compound, symmetry, functional, result, expt.
IIn, "Cmcm, #63", r2SCAN, D_calc 5.31 g/cc; energy above the convex hull of competing phases -42 meV/atom; cohesive energy 2.37 eV/atom, "density 5.31 g/cm³ (orthorhombic, 298 K), cohesive energy 2.35 eV per atom"
1T-TaS2, P-3m1, r2SCAN, D_calc 6.64 g/cc; cohesive energy 5.80 eV/atom; density of states at the Fermi level 0.505 per eV per atom, "density 7.16 g/cm³ (1s, x-ray); TaS2 (phase not stated): cohesive energy 5.87 eV per atom"